First-principles data

When a (101) slab of Mg<sub>2</sub>TiAu<sub>3</sub> (P4/mmm) (6.0 Å thick) is calculated with TM (remark: doubtful: it includes the strain energy of another functional's geometry), the surface energy is 1.5 J/m2.

We ran rev-vdW-DF2 on a (110) slab of HfTiMoCo (F-43m) (8.8 Å thick) (remark: doubtful: it includes the strain energy of another functional's geometry) and found that its surface energy is 2.5 J/m2.

When a (110) slab of Pd<sub>2</sub>AuCu<sub>3</sub> (P4/mmm) (4.3 Å thick) is calculated with HSE12s (remark: doubtful: it includes the strain energy of another functional's geometry), the surface energy is 1.2 J/m2.

We ran r2SCAN meta-GGA on a (010) slab of Y<sub>3</sub>Au<sub>2</sub>Ge<sub>4</sub> (C2/m) (6.6 Å thick) and found that its surface energy is 1.1 J/m2.

We ran optB88-vdW on a (11-20) slab of Ti<sub>2</sub>GaC (R3m) (7.6 Å thick) (remark: doubtful: it includes the strain energy of another functional's geometry) and found that its surface energy is 2.5 J/m2.

We ran MACE-MPA-0 (machine-learned potential) on the (001) surface of FePt2 (I4/mmm) (5.7 Å film) and found that its surface energy is 1.4 J/m2.

We ran r2SCAN meta-GGA on a (010) slab of Y<sub>4</sub>CuIn (P2<sub>1</sub>/m) (10.4 Å thick) and found that its surface energy is 1.2 J/m2.

We ran r2SCAN meta-GGA on a (11-20) slab of In<sub>5</sub>NP<sub>3</sub>As (R3m) (4.1 Å thick) and found that its surface energy is 0.5 J/m2.

When a (100) slab of Ag<sub>3</sub>Sn (I4/mmm) (4.2 Å thick) is calculated with MS0 (remark: doubtful: it includes the strain energy of another functional's geometry), the surface energy is 0.8 J/m2.

When a (11-20) slab of Ga<sub>3</sub>AlAs<sub>3</sub>Sb (R3m) (10.2 Å thick) is calculated with GGA-PBEsol, the surface energy is 0.6 J/m2.

We ran HISS on a (100) slab of YNbSi (I4/mmm) (3.9 Å thick) (remark: doubtful: it includes the strain energy of another functional's geometry) and found that its surface energy is 1.9 J/m2.

We ran vdW-DF3-opt2 on a (001) slab of Sc<sub>3</sub>BiTe<sub>2</sub> (Immm) (6.2 Å thick) and found that its surface energy is 0.9 J/m2.

We ran PET-MAD-S 1.6 (machine-learned potential) on a (110) slab of Hf<sub>2</sub>TaAu (P4/mmm) (7.1 Å thick) and found that its surface energy is 2.0 J/m2.

We ran TM on the (100) surface of Ca2Au2Cu (Immm) (8.4 Å film) (remark: doubtful: it includes the strain energy of another functional's geometry) and found that its surface energy is 1.1 J/m2.

When the (100) surface of Ti3Zn2Ga (Cmmm) (7.9 Å film) is calculated with GGA-PBEsol, the surface energy is 1.9 J/m2.

We ran PET-OMat-S (machine-learned potential) on SrRuFeGe2(100) surface (I-4m2, #119) (thickness t = 4.1 Å) and found that its surface energy is 1.2 J/m2.

We ran HISS on a (10-10) slab of Sc<sub>2</sub>Co<sub>3</sub>Ga (P6<sub>3</sub>/mmc) (4.3 Å thick) (remark: doubtful: it includes the strain energy of another functional's geometry) and found that its surface energy is 1.5 J/m2.

When the (10-10) surface of NbNi2Al (P63/mmc) (10.4 Å film) is calculated with HSE06 hybrid DFT (remark: doubtful: it includes the strain energy of another functional's geometry), the surface energy is 3.0 J/m2.

When the (110) surface of La6Co2N (C2/m) (14.9 Å film) is calculated with r2SCAN+rVV10+SOC (remark: doubtful: it includes the strain energy of another functional's geometry), the surface energy is 0.8 J/m2.

When a (100) slab of Hf<sub>2</sub>PdGe<sub>2</sub> (P4/mbm) (13.1 Å thick) is calculated with HSE06 hybrid DFT (remark: doubtful: it includes the strain energy of another functional's geometry), the surface energy is 1.9 J/m2.

We ran SevenNet-l3i5 (machine-learned potential) on a (11-20) slab of AgSnBi (R-3m) (9.0 Å thick) and found that its surface energy is 0.3 J/m2.

When the (10-10) surface of Ca3N2 (R-3c) (3.5 Å film) is calculated with r2SCAN meta-GGA, the surface energy is 0.8 J/m2.

We ran r2SCAN+rVV10 on a (110) slab of MgZrRhZn (F-43m) (9.1 Å thick) (remark: doubtful: it includes the strain energy of another functional's geometry) and found that its surface energy is 1.7 J/m2.

When a (100) slab of Ba<sub>3</sub>Pd<sub>7</sub>In<sub>2</sub> (C2/m) (4.7 Å thick) is calculated with HSE06 hybrid DFT (remark: doubtful: it includes the strain energy of another functional's geometry), the surface energy is 0.8 J/m2.